First-principles data

Calculations on H_i defect in amorphous In-Zn oxide, cation ratio In:Zn = 1:3 (153-atom model no. 2, E_F = E_CBM, chemical potential from ½H2) with r²SCAN (remark: a learned potential made the glass; not checked against measurements; the trap may ionise in a larger cell; includes a lasting rearrangement of the glass) yield a formation energy at the most stable site (charge -1, as a hydroxyl beside two trapped electrons) of 0.76 eV.
Calculations on H_i defect in amorphous In-Ga oxide, cation ratio In:Ga = 1:1 (180-atom model no. 7, E_F = E_CBM, chemical potential from ½H2) with HSE (remark: a learned potential made the glass; not checked against measurements; includes a lasting rearrangement of the glass) yield a formation energy at the most stable site (charge -1, as a hydroxyl beside two trapped electrons) of -0.09 eV.